{"compound": "cobalt disilicide (CoSi2)", "space_group": "#225", "system": "brittle cleavage along a (111) sheet of Mo solutes occupying Co lattice sites, C1 fluorite type, Mo density 2.05 nm⁻² (1/4 planar primitive cells), cell kept neutral, split between atomic planes 1.53 Å apart, Si as the outermost layer on each side", "method": "RPBE on rescaled r2SCAN geometries", "remark": "not checked against measurements", "W_sep(with Mo) − W_sep(pure) per Mo atom for rigid cleavage [eV]": -0.25, "critical stress σ_c for rigid cleavage, estimated at the r²SCAN peak-stress opening [GPa]": 24.3, "relative change in cohesive strength vs. the pure crystal (estimated at the r2SCAN peak-stress separation) [%]": -3.4}